Within RPBE + a wind-force scattering model, the jump of one solute Si atom into a neighboring Au vacancy in Au in Fm-3m (2.92 Å jump with fractional vector 0, 0.5, 0.5) (remark: the same calculation in r2SCAN missed its lab check; another atom leaves its site on the way) is found to have an electron-wind parameter K = ρZ_wind for I ∥ jump vector, counted negative when the wind drives the atom along the electron flow of -271 μΩ·cm.
The jump of one solute Mg atom into a neighboring Al vacancy in Al in Fm-3m (2.83 Å hop along (0, 0.5, 0.5) in fractional coordinates) was studied in PBEsol + a wind-force scattering model (remark: the same calculation in r2SCAN missed its lab check; the calculated sign isn't robust), where its electron-wind parameter K = ρZ_wind for I ∥ jump vector, counted negative when the wind drives the atom along the electron flow equals 4 μΩ·cm.
Within LAK + a wind-force scattering model, the jump of one host Si atom into a neighboring Si vacancy in LaSi2 in I41/amd (2.44 Å jump with fractional vector -0.5, 0, 0.08) (remark: the same calculation in r2SCAN missed its lab check; its sign is often wrong in transition metals) is found to have an electron-wind parameter K = ρZ_wind for I ∥ jump vector, counted negative when the wind drives the atom along the electron flow of -250 μΩ·cm.
Within LAK + a wind-force scattering model, the jump of one solute W atom into a neighboring Cu vacancy in Cu in Fm-3m (2.53 Å hop along (0, 0.5, 0.5) in fractional coordinates) (remark: the same calculation in r2SCAN missed its lab check) is found to have an electron-wind parameter K = ρZ_wind for I ∥ jump vector, counted negative when the wind drives the atom along the electron flow of -952 μΩ·cm.
Within LAK + a wind-force scattering model, the jump of one host Ru atom into a neighboring Ru vacancy in Al3Ru2 in I4/mmm (3.08 Å hop along (0, -1, 0) in fractional coordinates) (remark: the same calculation in r2SCAN missed its lab check; its sign is often wrong in transition metals) is found to have an electron-wind parameter K = ρZ_wind for I ∥ jump vector, counted negative when the wind drives the atom along the electron flow of -583 μΩ·cm.
The jump of one solute Ni atom into a neighboring W vacancy in W in Im-3m (2.74 Å hop along (0.5, 0.5, 0.5) in fractional coordinates) was studied in r2SCAN + a wind-force scattering model (remark: this method missed its lab check; not relaxed in its magnetic state; its sign is often wrong in transition metals), where its electron-wind parameter K = ρZ_wind for I ∥ jump vector, counted negative when the wind drives the atom along the electron flow equals -244 μΩ·cm.
The jump of one host Zr atom into a neighboring Zr vacancy in Zr2Si in I4/mcm (3.17 Å jump with fractional vector 0.18, 0.18, -0.5) was studied in PBEsol + a wind-force scattering model (remark: the same calculation in r2SCAN missed its lab check; not relaxed in its magnetic state; its sign is often wrong in transition metals), where its electron-wind parameter K = ρZ_wind for I ∥ jump vector, counted negative when the wind drives the atom along the electron flow equals 481 μΩ·cm.
Within LAK + a wind-force scattering model, the jump of one host Ta atom into a neighboring Ta vacancy in SiTa2 in I4/mcm (2.94 Å hop along (-0.17, 0.17, 0.5) in fractional coordinates) (remark: the same calculation in r2SCAN missed its lab check; the calculated sign isn't robust; its sign is often wrong in transition metals) is found to have an electron-wind parameter K = ρZ_wind for I ∥ jump vector, counted negative when the wind drives the atom along the electron flow of 31 μΩ·cm.
The jump of one host Si atom into a neighboring Si vacancy in Si3W5 in I4/mcm (3.79 Å hop from Si 4a to Si 8h, jump vector (0.33, -0.17, -0.25) in fractional coordinates) was studied in r2SCAN + a wind-force scattering model (remark: this method missed its lab check; its sign is often wrong in transition metals), where its electron-wind parameter K = ρZ_wind for I ∥ jump vector, counted negative when the wind drives the atom along the electron flow equals 94 μΩ·cm.
Within RPBE + a wind-force scattering model, the jump of one host Al atom into a neighboring Al vacancy in Al3Cu2 in P-3m1 (Al(1a) → Al(2d) jump, d = 2.94 Å, fractional displacement (0.33, 0.67, 0.35)) (remark: the same calculation in r2SCAN missed its lab check; the calculated sign isn't robust) is found to have an electron-wind parameter K = ρZ_wind for I ∥ jump vector, counted negative when the wind drives the atom along the electron flow of -35 μΩ·cm.
The jump of one solute Si atom into a neighboring Ag vacancy in Ag in Fm-3m (2.9 Å jump with fractional vector 0, 0.5, 0.5) was studied in r2SCAN + a wind-force scattering model (remark: this method missed its lab check), where its electron-wind parameter K = ρZ_wind for I ∥ jump vector, counted negative when the wind drives the atom along the electron flow equals -559 μΩ·cm.
The jump of one host Al atom into a neighboring Al vacancy in Al4Ca in I4/mmm (hop from Wyckoff site 4d to 4e on the Al sublattice, length 2.65 Å, fractional displacement (0, 0.5, 0.14)) was studied in LAK + a wind-force scattering model (remark: the same calculation in r2SCAN missed its lab check; the scattering model may not suit this case), where its electron-wind parameter K = ρZ_wind for I ∥ jump vector, counted negative when the wind drives the atom along the electron flow equals -96 μΩ·cm.